Simulation summary

| crystal | symmetry | case | theory | vacancy-induced change in total magnetic moment [Bohr magnetons] |
|---|---|---|---|---|
| Ca2Pt3Si | R-3m | V_Pt^0 defect | r2SCAN | 0.00 |
| Ag2HgSnS4 | Pmn21 | neutral Ag vacancy | r²SCAN+rVV10 | 0.00 |
| ThNi2Si2 | I4/mmm | neutral Ni vacancy | r2SCAN | 0.00 |
| chalcopyrite CuAlTe2 | - | V_Cu^0 defect | r²SCAN+rVV10 | 0.00 |
| K2Zn2Mo3O12 | P2_1/c | V_Zn^0 defect | r²SCAN+U | 0.00 |
| Sc2GeSe | I4_1/amd | V_Se^0 defect | r²SCAN+rVV10 | 1 |
| EuInN | Cmcm | V_N^0 defect | r2SCAN | 1 |
| La3AgSiSe7 | P6_3 | V_La^0 defect | r²SCAN+rVV10 | 0.00 |
| K2NiF4-type Rb2MnF4 | - | V_Mn^0 defect | r²SCAN+U | 3 |
| calcite-type ScBO3 | R-3c | neutral O vacancy | r2SCAN | 0.00 |
| Cd2Ir2O7 pyrochlore | - | V_O^0 defect | r2SCAN | -1.03 |
| Mg2Cr3SbS8 | R-3m | V_Cr^0 defect | r2SCAN | 1.92 |
| cubic K2MnF6 | - | V_Mn^0 defect | r²SCAN+U | 7 |
| Ba7CaMn4Fe4O24 | R3m | V_O^0 defect | r2SCAN | 1.95 |
| Ta4Ni2N | Fd-3m | V_N^0 defect | r2SCAN | 0.00 |
| ordered Mg0.8Cd0.2Se | P3m1 | V_Se^0 defect | r²SCAN+rVV10 | 0.00 |
| ordered CdTe0.75Se0.25 | Pmm2 | V_Cd^0 defect | r²SCAN+rVV10 | 0.00 |
| VSbO5 | C2/c | v_V^0 defect | r²SCAN+U | 1 |
| Sr2NiNbO6 | I4/m | V_O^0 defect | r2SCAN | 2 |
| BeThN | Cmcm | V_N^0 defect | r2SCAN | 0.00 |
| ScZrN2 | P4/mmm | V_N^0 defect | r2SCAN | 0.00 |
| Sr5Nb5O17 | Immm | V_O^0 defect | r2SCAN | 0.00 |
| K2Zn5As4 | Cmcm | V_Zn^0 defect | r2SCAN | 0.00 |
| ZrSn2Se4 | Pbam | V_Se^0 defect | r²SCAN+rVV10 | 0.00 |
| Hf2V2C3 | C2/m | neutral C vacancy | r2SCAN | 0.00 |
| KAlSb4 | Pnma | V_Al^0 defect | r²SCAN+rVV10 | 1 |
| CaTi2SnO6 | Amm2 | neutral Ti vacancy | r2SCAN | 0.00 |
| Aurivillius-phase SrBi2Ta2O9 | Cmc21 | neutral O vacancy | r2SCAN | 0.00 |
| CuGaSnSe4 | I-4 | V_Se^0 defect | r2SCAN | 0.00 |
| Sc3Te2Se | C2/m | neutral Se vacancy | r2SCAN | 5.86 |
| Ti5C4N | R-3m | V_N^0 defect | r2SCAN | 0.00 |
| CaNiIrSi2 | I-4m2 | neutral Ca vacancy | r2SCAN | 3.46 |